YAl (001) surface (space group No. 63), 4.4 Å thick film
functional: DFT (LDA)
work function: 3.51 eV

ScAgCuIn (110) surface (space group No. 216), 13.8 Å thick film
functional: AM05
work function: 3.77 eV

Sc₂ZrAl₆ (101̄0) surface (space group No. 191), 19.9 Å thick film
functional: r2SCAN+rVV10
work function: 4.41 eV

CsMoTeO₆ (112̄0) surface (space group No. 149), 8.0 Å thick film
functional: DFT-r2SCAN
work function: 5.81 eV

ScZr2Zn6, (10-10) film, about 13 Å thick ({11-20} on the underlying hexagonal axes), with Mg for the outermost Zn
functional: DFT-PBEsol
work function: 3.92 eV

W₅Ag₃ (100) surface (space group No. 71), 6.7 Å thick film
functional: DFT-r2SCAN
remark: doubtful: the cells may differ in a second way, such as a distortion that only some of them made, so their differences needn't come from the stated change
work function: 4.41 eV

ordered In₀.₅Ga₀.₅O (112̄0) surface (space group No. 166), 9.0 Å thick film
functional: PBEsol+D3(BJ)
work function: 4.37 eV

rhombohedral DyOF (0001) surface, 12.6 Å thick film
functional: PBEsol+SOC
work function: 4.57 eV

SrLa₅Ag₆, (010) film, thickness ≈ 8 Å, indexed as {110} in the underlying cubic cell, Au substituted for the outermost Ag
functional: DFT-PBEsol
work function: 2.94 eV

V₂Ru (001) surface (space group No. 63), 4.2 Å thick film
functional: DFT-r2SCAN
work function: 4.54 eV

V₃SiC (110) surface (space group No. 63), 5.8 Å thick film
functional: HISS
work function: 3.52 eV

Ti₂In₂N (101̄1) surface (space group No. 166), 8.1 Å thick film
functional: HISS
work function: 3.48 eV

ZrSnTe4 (space group Imma), (110) surface, 14.0 Å film
functional: DFT-PBEsol
work function: 5.17 eV

tetragonal Sr₂CoWO₆ (100) surface, 11.0 Å thick film
functional: DFT (LDA)
remark: not the ground state
work function: 4.12 eV

HfAu₅ (010) surface (space group No. 65), 18.1 Å thick film
functional: r2SCAN+SOC
work function: 4.98 eV

Nb (111) surface (space group No. 227), 6.6 Å thick film
functional: r2SCAN+SOC
work function: 4.41 eV
experiment: Nb (Im-3m): work function = 4.37 eV (single crystal, (111) face, recommended from several methods)

VPd₃, (111) film, t ≈ 11 Å, outermost Pd atoms replaced with Pt
functional: DFT-r2SCAN
remark: doubtful
work function: 5.06 eV

ZrAgAl, (001) film, about 11 Å thick (on the ordered crystal's own axes), with Au for the outermost Ag
functional: DFT-PBEsol
work function: 4.05 eV

Y5Sn3 (space group I4/mcm), (101) surface, 10.8 Å film
functional: DFT-PBEsol
work function: 3.39 eV

Ir₂Pt, (010) film, t ≈ 12 Å, outermost Ir atoms replaced with Co
functional: HSEsol
remark: doubtful
work function: 4.85 eV

Ba₂IrO₃ (010) surface (space group No. 71), 8.0 Å thick film
functional: r2SCAN+D3(BJ)
work function: 2.27 eV

MgLaNi₂As₂ (112̄0) surface (space group No. 164), 8.2 Å thick film
functional: DFT-PBEsol
work function: 3.85 eV

hcp Ca (0001) surface, 9.6 Å thick film
functional: DFT-r2SCAN
work function: 3.09 eV
experiment: Ca (Fm-3m): work function = 2.87 eV (photoelectric)

YMn₂Ga₄ (101) surface (space group No. 139), 12.1 Å thick film
functional: HSEsol
work function: 4.49 eV

BaAu2Ga2 (space group I4/mmm), (100) surface, 9.1 Å film
functional: DFT-HSE06
work function: 3.53 eV

CaZnIn₄, (110) film, ≈13-Å-thick layer, indices in the ordered crystal's lattice basis
functional: DFT-HSE06
work function: 3.63 eV

Sr8Ag (space group I4/mmm), (001) surface, 8.8 Å film
functional: r2SCAN+D4
remark: doubtful: the k-mesh, or the interpolation on it, may be too coarse
work function: 2.64 eV

Ba2Ca3Ag2 (space group C2/m), (110) surface, 12.6 Å film
functional: MS0
work function: 2.48 eV

Zr₂TaSe₆ (space group No. 148), sheet, N = 2 layers
functional: HSE06+D3(BJ)
work function: 5.02 eV

TiPd₂Sn, (100) film, ~8 Å thick ({110} of the parent tetragonal lattice), outermost Pd replaced by Pt
functional: HISS
work function: 4.44 eV

VW (100) surface (space group No. 129), 9.2 Å thick film
functional: DFT-r2SCAN
work function: 4.06 eV

LaSnSe (100) surface (space group No. 129), 12.5 Å thick film
functional: DFT-HSE06
work function: 3.88 eV